First-principles data

Within DFT-r2SCAN, B2 ZrZn is found to have a density ρ of 7.09 g/cm³, an energy above the convex hull of competing phases of -29 meV/atom, a cohesion energy of 3.90 eV per atom and a density of states at the Fermi energy of 0.16 per eV per atom.
orthorhombic Ti2NbB4 (Imm2) was studied in DFT-r2SCAN, where its density ρ equals 5.54 g/cm³, its energy above the convex hull of competing phases equals 0 meV/atom, its cohesion energy equals 6.78 eV per atom and its density of states at the Fermi energy equals 0.26 per eV per atom.